{"formula": "gas-phase reaction of RhCl(PF3) with CH3OH giving the oxidative-addition product RhH(CH3O)Cl(PF3)", "xc": "transition-state theory with Eckart tunneling on r2SCAN-D4//ωB97X-D3(BJ)", "remark": "the same calculation in ωB97M-V missed its lab check on rates; needs a change of spin, so may be far slower; another path, which needs no crossing of spins, may set the rate; may be far slower at low pressure", "log₁₀ k_∞ at 100 °C (singlet PES, k_∞ in cm³ molec⁻¹ s⁻¹)": -10.8, "log₁₀ k_∞ at 200 °C (singlet PES, k_∞ in cm³ molec⁻¹ s⁻¹)": -11.6, "log₁₀ k_∞ at 300 °C (singlet PES, k_∞ in cm³ molec⁻¹ s⁻¹)": -12.1, "log₁₀ k_∞ at 400 °C (singlet PES, k_∞ in cm³ molec⁻¹ s⁻¹)": -12.5}
{"formula": "SiCl* → Cl* + Si* on Rh(100)", "xc": "RPBE//rev-vdW-DF2", "remark": "not checked against measurements", "energy change of the surface reaction, each species adsorbed on its own [eV]": 0.19}
{"formula": "otherwise H-passivated C(111) diamond surface", "case": "reaction H(g) + CH3* → CH4(g) (abstraction by a radical) at a surface C atom, H* on an C next to the site, 0.88 nm² cell", "xc": "r2SCAN+rVV10", "Bader partial charge of the reacting hydrogen atom at the transition state [e]": -0.10}
{"formula": "(0001)-oriented α-Al2O3 with a hydroxylated surface (15.3 bridging OH sites/nm²)", "case": "band of the torsion of OH bonded to Hf (one mode per cell) at the reacting site before the step O-H* + O-Hf(OH)3* → (O)2Hf(OH)2* + H2O (earlier: HfCl4 binds at O-H and loses Cl as HCl, then H2O replaces the grafted group's Cl with OH, releasing HCl (three times)), slab model with a cell area of 1.4 nm²", "xc": "GGA-PBEsol", "remark": "not checked against measurements; less sure, as it couples to atoms that were held; rough, from few k-points", "per-cell infrared absorption intensity summed over x and y in the surface plane [km/mol]": 110}
{"formula": "hydroxylated (0001) slab of hexagonal La2O3 (OH coverage: 10.0 nm⁻²)", "case": "surface O atom (bonded to 5 La; 3.3 Å below the adsorbate-free surface's top heavy atom) beside the adsorbed product of the step O-AlCl2* + H2O → O-AlCl(OH)* + HCl (earlier: AlCl3 monomer binds at O-H and loses Cl as HCl), coverage 0.83 × 10¹⁴ cm⁻²", "xc": "HSE06 ΔSCF on r2SCAN+rVV10 geometries", "remark": "its lab check passed, but had no case like this; one of several forms of this termination; the surface is metastable, as it has a lower form; the substrate's O line converged slowly; the product may have lower forms; a little less sure, as it converged slowly", "O 1s CLS relative to the substrate component [eV]": -0.48}
{"formula": "adsorbate-free CaO(100)", "case": "reaction Ca(OCH3)* + CH3OH(g) → Ca(OCH3)2* + H* (on O) at a top Ca atom (originally bonded to 5 O), in-plane supercell area: 1.37 nm2", "xc": "ωB97M-V//r2SCAN+rVV10", "remark": "not checked against measurements", "reaction energy of the ligand uptake step [eV]": -1.11}
{"formula": "hydroxylated (101) face of α-cristobalite SiO2 with 4.9 OH nm⁻² present as single silanols", "case": "band of the symmetric N-C stretch of CH3 bonded to N (3 modes per cell) at the reacting site after the step O-SiMe3* + Sn(NMe2)4 → O-Sn(NMe2)3* + SiMe3(NMe2) (earlier: SiMe3(NMe2) binds at O-H and loses NMe2 as HNMe2), slab model with a cell area of 1.6 nm²", "xc": "r2SCAN+rVV10", "remark": "not checked against measurements; the product may have lower forms", "IR intensity per cell from the dynamic dipole normal to the surface [km/mol]": 36}
{"formula": "gas-phase dissociative ionization e⁻ + PhPO3H2 → C6H6O3P⁺ (SMILES [O]P(=O)(O)c1ccccc1) + H + 2 e⁻", "case": "parent molecule: phenylphosphonic acid", "xc": "CCSD(T)//ωB97X-D3(BJ)", "remark": "not checked against measurements; a ground state's spin is unsure", "thermodynamic threshold energy at 0 K [eV]": 14.42}